Simulation summary

crystal	symmetry	theory	computed band gap [eV]
Ru7Pt	P-6m2	LDA	0.00